{"formula": "TaRh6Pt5", "sg": "No. 65", "case": "gold replacing platinum (Au_Pt) (site 2 of 3), 1 out of 15", "xc": "HSE", "remark": "doubtful: it includes the strain energy of another functional's geometry", "substitution energy [eV]": 1.10}
{"formula": "cinnabar cadmium(II) telluride", "case": "chlorine replacing tellurium (Cl_Te), 1 out of 12", "xc": "optB86b-vdW", "remark": "doubtful: it includes the strain energy of another functional's geometry", "substitution energy [eV]": -0.30}
{"formula": "Y2CuZnAs2O2", "sg": "No. 115", "case": "aluminum replacing zinc (Al_Zn), 1 out of 4", "xc": "r²SCAN", "substitution energy [eV]": -0.82}
{"formula": "ordered Ge0.75Si0.25", "sg": "No. 160", "case": "lead replacing germanium (Pb_Ge) (site 4 of 12), 1 out of 36", "xc": "PET-MAD-S 1.6 (machine-learned potential)", "substitution energy [eV]": 1.02}
{"formula": "In8P5Sb3", "sg": "Pm", "case": "Te substituting for Sb (site 1 of 3), 1 in 6", "xc": "r2SCAN+D3(BJ)", "substitution energy [eV]": 0.02}
{"formula": "Ba2CuO3", "sg": "No. 71", "case": "zinc replacing copper (Zn_Cu), 1 out of 5", "xc": "AM05", "remark": "doubtful: it includes the strain energy of another functional's geometry", "substitution energy [eV]": -0.89}
{"formula": "CaBi2TiO6", "sg": "No. 146", "case": "tin replacing bismuth (Sn_Bi) (3-fold site), 1 out of 6", "xc": "HSE", "substitution energy [eV]": 0.61}
{"formula": "SrP4", "sg": "P-1", "case": "Ca substituting for Sr, 1 in 6", "xc": "LDA", "remark": "doubtful: it includes the strain energy of another functional's geometry", "substitution energy [eV]": -0.10}
{"formula": "MnZnGa2", "sg": "No. 123", "case": "copper replacing zinc (Cu_Zn), 1 out of 8", "xc": "r²SCAN", "substitution energy [eV]": -0.20}
{"formula": "Ta5Si3 (pentatantalum trisilicide)", "sg": "No. 69", "case": "tin replacing silicon (Sn_Si) (site 1 of 3), 1 out of 12", "xc": "PET-OMat-S (machine-learned potential)", "substitution energy [eV]": 1.62}
{"formula": "kesterite-type CZGS", "case": "sodium replacing copper (Na_Cu) (site 1 of 2), 1 out of 10", "xc": "optB88-vdW", "remark": "doubtful: it includes the strain energy of another functional's geometry", "substitution energy [eV]": -1.17}
{"formula": "enargite-type copper(I) tetrathiophosphate", "case": "tin replacing copper (Sn_Cu) (site 1 of 2), 1 out of 12", "xc": "vdW-DF-C09", "remark": "doubtful: it includes the strain energy of another functional's geometry", "substitution energy [eV]": 1.39}